Calculated properties

A sheet of Hf2SnSe6 [C2/m] (1 layer) was studied in rVV10, where its E_form equals -0.8 eV atom⁻¹.
Ni5Si [Cmmm] was studied in hybrid DFT (HSE06) (remark: doubtful: it includes the strain energy of another functional's geometry), where its E_form equals -0.3 eV atom⁻¹.